Computed values

Within ωB97X-D3(BJ), the gas-phase conversion of WBr₅ to W(SiHCl₂)Br₄ via silylation by SiH₂Cl₂ with release of HBr is found to have an interatomic distance R(H-Br) of the newly created bond in the second product of 1.42 angstrom and a Mayer bond order between the newly bonded H and Br atoms in the second product of 0.99.
Within ωB97X-D3(BJ), the reactant complex of the gas-phase protolysis TaBr5 + CH3SH → Ta(CH3S)Br4 + HBr (singlet) is found to have a H–Br distance (bond formed in the reaction) of 2.96 angstrom and a MBO(H–Br) for the bond formed during the reaction of 0.00.